{"compound": "ScAl₂Si", "space_group": "I-4m2", "method": "optB88-vdW", "remark": "doubtful: it includes the strain energy of another functional's geometry", "heat of formation [eV/atom]": -0.4}